Calculated properties

Compound  Symmetry  Method  Remark  Formation energy from the elements [eV/atom]
CaNiRuSi2  No. 119  WC  doubtful: it includes the strain energy of another functional's geometry  -0.71